Simulation summary

formula & symmetry & system & method & remark & result \\
\hline
Mn2Pt2Cu3 & C2/m & (31-1) surface & DFT (r2SCAN) & on (31−1), next to Mn & barrier to splitting gaseous H2 in r2SCAN 0.48 eV; transition-state energy for splitting H2 in r2SCAN 0.48 eV \\
Ca4Ag4Bi4Ge4(OH)3Se14Cl & P21/m, #11 & - & hybrid DFT (HSE06) & - & calculated band gap 1.13 eV \\
La2IrO6 & P212121 & - & DFT (r2SCAN) & - & density 7.06 g/cm³; energy above competing phases -42 meV/atom; cohesive energy 6.04 eV/atom \\
Cs2SnSe2S & C2/m, #12 & - & r2SCAN+rVV10 & - & net moment 0.00 μB per atom \\
MgAl28O42 & P3, #143 & - & DFT (r2SCAN) & - & volume 8.8 Å³ per atom \\
Ba3Si4 & Cmcm & - & DFT (r2SCAN) & - & shear modulus 19 GPa; Young's modulus 49 GPa \\
Sc2Hf3Ir3Cu2Sn2Sb3 & R3m, #160 & - & hybrid DFT (HSE06) & - & calculated least direct gap 1.30 eV \\
Ba5SrMg2Si4O16 & C2/m, #12 & (0 1 0) surface & DFT (r2SCAN) & - & surface energy 0.85 J/m² \\